PBEsol on HSE06 geometries run on alpha-Al2O3 (R-3c), Y on Al's site next to interstitial O, charge -1, spin 1/2, about C1 symmetry, nucleus: Al with 6 O at 1.84 to 2.04 Å, 1.9 Å from the atom with the most spin (remark: this charge is never the stable one) finished: ²⁷Al quadrupolar coupling constant = 5.06 MHz, Voronoi spin population of the atom = -0.004 electrons
DD-PBE0 on HSE06 geometries run on wurtzite aluminum nitride (P63mc, No. 186), boron-scandium pair (B(Al)–Sc(Al)), charge +1, spin 1/2, about Cs symmetry, nucleus: Al with 4 N at 1.87 to 1.93 Å, 1.93 Å from the atom with the most spin finished: ²⁷Al quadrupolar coupling constant = 6.26 MHz, Voronoi spin population of the atom = 0.001 electrons